DFT results

r²SCAN+SOC run on HfAuCu4 in F-43m finished: formation energy from the elements = -0.29 eV/atom
PBEsol run on NaMgSb in F-43m finished: theoretical lowest direct band-gap energy E_dir = 1.094 eV
HSE06 run on CdAlF6 in R-3 finished: theoretical energy gap = 0.00 eV
r²SCAN+D4 run on Cs2SI4 in I4/mmm finished: wavenumber of the lowest-lying optical phonon at the Brillouin zone centre (negative if imaginary) = 13.26 1/cm, mean electronic dielectric constant ε∞ = 3.737, orientationally averaged refractive index in the long-wavelength limit = 1.933
r²SCAN+D3(BJ)-ATM run on CdCN2 (cadmium carbodiimide) in R-3m, (0001) plane strained biaxially by +0.5% finished: total energy per atom referenced to zero strain = 0.277 meV/atom, mean in-plane normal stress in the tension-positive convention = 0.673 GPa
mTASK run on Na6S2Se in I4/mmm finished: theoretical lowest direct band-gap energy E_dir = 5.986 eV
r2SCAN run on SnSi3 in Pmmn finished: theoretical lowest direct band-gap energy E_dir = 0.601 eV
PBEsol run on Ga3In2As4Sb in R3m finished: compression modulus = 57 GPa
SevenNet-0 (machine-learned potential) run on TlIrTe2 in P-3m1, lattice parameters set to KIrTe2 values (remark: without LO-TO splitting) finished: ω_max(Γ) = 127 1/cm
B3PW91 run on Ga2Se2Te in I4_1md, uniaxial strain ε = +1% along [001] finished: theoretical energy gap = 2.90 eV
LDA run on HfRh2Zn in I4/mmm, on the lattice of TaRh2Zn finished: density of states within about 0.2 eV of the Fermi energy = 0.403 states/eV per atom, ⟨vF⟩ = 6.330 10⁵ m/s
r2SCAN run on Ni2CuIn in I4/mmm finished: density of states within about 0.2 eV of the Fermi energy = 0.351 states/eV per atom, ⟨vF⟩ = 6.828 10⁵ m/s, Drude ħω_p (rms average over x, y and z) = 6.050 eV, in-plane Drude plasma frequency = 5.159 eV, ωp ∥ c = 7.521 eV, ⟨ρλ⟩ (orientational average) = 10.08 10⁻¹⁶ Ω m²